We ran r²SCAN on Hf₂FeCoRh₂Al₂ [P-4m2, No. 115] and found that its ΔEf is -0.75 eV atom⁻¹.